ordered Mg₀.₄Cd₀.₆Se₀.₄Te₀.₆ (F222) was studied in DFT (PBEsol), where its mean atomic volume equals 31.4 Å3/atom.
Ga substituting for Au in AuAg2 (Fddd) (1 in 8) was studied in TM (remark: doubtful: it includes the strain energy of another functional's geometry), where its substitutional energy equals -0.23 eV.
Within r2SCAN+D3(BJ)-ATM, a V_Cs⁰ center (next to 3 F and 3 H) in Cs₃H₂F (P3̄m1) (24-atom supercell) is found to have a total spin magnetic moment of the cell of 1 μB and a largest single-site spin moment (m_max) of 0.181 μB.
V₅Re₆Si (Cmmm) was studied in DFT (r2SCAN), where its electronic density of states near the Fermi level (within about 0.4 eV) equals 0.426 states/eV per atom.
When bulk LaLuO3 (perovskite, Pnma) is measured, the optical gap is 5.6 eV. The (0001) surface plane of LaLuO₃ (R3̄) (thickness t = 10.2 Å) was studied in HSE12s, where its calculated E_gap equals 2.82 eV.
Within r2SCAN+rVV10, Ta₂CN (Cmc2₁) is found to have a formation energy of -0.89 eV/atom.
Hf₃Ta₂Ge₃ (P6₃/mcm) was studied in DFT (r2SCAN), where its electronic density of states near the Fermi level (within about 0.4 eV) equals 0.504 states/eV per atom.
Within DFT-LDA, the (1 1 0) surface plane of ordered RhIn₀.₂Al₀.₈ (P4/mmm) (thickness t = 8.4 Å) is found to have a calculated E_gap of 0.00 eV.
ordered In₀.₄Ga₀.₆P₀.₂As₀.₈ (Cm) was studied in HISS, where its calculated largest eigenvalue gap in the neighborhood of the Fermi level equals 1.315 eV and its calculated highest occupied to lowest unoccupied eigenvalue gap equals 1.315 eV.
ordered Mg₀.₇₅Zn₀.₂₅WN₂ (C2/m) was studied in DFT (PBEsol), where its hole conductivity effective mass (directional harmonic mean) equals 0.428 m0 and its ΔH_mix relative to MgWN₂ (P63/mmc) and ZnWN₂ (P63/mmc) equals -2.198 meV/atom.
Within DFT (PBEsol), an Al_Ru⁰ center (next to 9 Al, 4 Cu and 1 Ru) in Ru₃CuAl₆ (Amm2) (30-atom supercell) is found to have an electronic density of states near the Fermi level (within about 0.4 eV) of 0.273 states/eV per atom.
The (110) surface of La2AsTe (P4/mmm) (6.3 Å film) was studied in HSE03, where its work function equals 2.98 eV.
The (1 1 0) surface plane of AuAg₅ (P4/mmm) (thickness t = 6.1 Å) was studied in HISS, where its calculated E_gap equals 0.00 eV.
InGa₄N₄Sb (Imm2) was studied in WC, where its electronic density of states near the Fermi level (within about 0.4 eV) equals 0.099 states/eV per atom.
Within v2-sregTM, a Cu_Pd center (12-fold site) in Pd₅HgAs (P4/mmm) (substituted fraction x = 1/20) is found to have an electronic density of states near the Fermi level (within about 0.4 eV) of 0.370 states/eV per atom.
A Hf_U center in USbTe (P4/nmm) (substituted fraction x = 1/8) was studied in DFT (PBEsol), where its electronic density of states near the Fermi level (within about 0.4 eV) equals 1.943 states/eV per atom, its spin polarization around the Fermi energy equals 84.92 %, its total spin magnetic moment of the cell equals 18.21 μB and its largest single-site spin moment (m_max) equals 2.381 μB.